Calculated properties

Compound; Method; Remark; ETS − EIS, with the adsorbed reactant as initial state [eV]
reaction Ti(N(CH3)2)2(NH2)Cl* → Ti(N(CH3)2)2(NH2)* + Cl* on N/Ti-terminated TiN(100); rev-vdW-DF2; "this method missed its lab check; the top lies below the separated reactants or products"; 1.07